Computed values

Pt<sub>3</sub>TiSc<sub>2</sub>(103) surface [P4/mmm] by r2SCAN meta-GGA => surface energy σ 1.34 J/m^2
kesterite SnMgCu<sub>2</sub>Se<sub>4</sub>(101) surface by r²SCAN+rVV10 => surface energy σ 0.57 J/m^2
Al<sub>2</sub>ScCON(10-14) surface [R-3m] by r2SCAN meta-GGA => surface energy σ 1.79 J/m^2
monoclinic TaLaO<sub>4</sub>(100) surface [P2<sub>1</sub>/c] by r2SCAN meta-GGA => surface energy σ 0.85 J/m^2
CrCu<sub>16</sub>Ca<sub>7</sub>S<sub>16</sub>(001) surface [C2/m] by r2SCAN meta-GGA (remark: may be polar) => surface energy σ 0.43 J/m^2
Ga<sub>9</sub>Rh<sub>2</sub>Sc<sub>3</sub>(001) surface [Immm] by r2SCAN meta-GGA => surface energy σ 1.19 J/m^2
Be<sub>2</sub>CaN<sub>2</sub>(103) surface [I4/mcm] by r2SCAN meta-GGA => surface energy σ 1.28 J/m^2
CuHf<sub>2</sub>Si<sub>4</sub>(041) surface [Cmcm] by r2SCAN meta-GGA => surface energy σ 1.78 J/m^2
ZnHfN2 [Pna21], (011) surface by r2SCAN meta-GGA (remark: may be polar) => surface energy σ 1.93 J/m^2
Zr5Au3 [P4/mmm], (001) surface by r2SCAN meta-GGA => surface energy σ 1.49 J/m^2
Pr2Al2Ge [Immm], (010) surface by r2SCAN meta-GGA => surface energy σ 0.71 J/m^2
Li2AuSb [F-43m], (111) surface by r²SCAN+rVV10 => surface energy σ 0.61 J/m^2